DFT results

MnPd3PtZn3 (space group #47) by r²SCAN => ΔE_f -0.61 eV per atom
W5Ir4Ni (space group P4/mmm) by r2SCAN+rVV10 => ΔE_f -0.20 eV per atom
Ru4PdSi5 (space group P4/mmm) by r²SCAN => ΔE_f -0.54 eV per atom
Ca2SnS3O (space group Pmc21) by GGA-PBEsol => ΔE_f -1.56 eV per atom
PdPtNi2Si2 (space group #11) by MACE-MPA-0 (machine-learned potential) => ΔE_f -0.64 eV per atom
Sc8CoAu5Cu2 (space group #139) by PET-OMat-S (machine-learned potential) => ΔE_f -0.61 eV per atom
Ca2N2S (space group #15) by r²SCAN => ΔE_f -1.30 eV per atom
Mg2Cd3SeSTe3 (space group C2221) by GGA-PBEsol => ΔE_f -0.62 eV per atom
CdHg6SeTe6 (space group Imm2) by LDA (remark: doubtful: it includes the strain energy of another functional's geometry) => ΔE_f -0.18 eV per atom
PtSe (space group #84) by HSE => ΔE_f -0.51 eV per atom
Mo2SeTe3 (space group Pm) by r2SCAN+D3(BJ) => ΔE_f -0.38 eV per atom
Au2CuAgS8 (space group #3) by GGA-PBEsol => ΔE_f -0.07 eV per atom
U3FePt2Ga3 (space group #174) by PET-OMat-S (machine-learned potential) => ΔE_f -0.52 eV per atom
MgSc2Hf (space group #166) by SevenNet-0 (machine-learned potential) => ΔE_f 0.03 eV per atom
ScCuGe (space group #189) by GGA-PBEsol => ΔE_f -0.72 eV per atom
LiSrBi (space group #62) by GGA-PBEsol => ΔE_f -0.88 eV per atom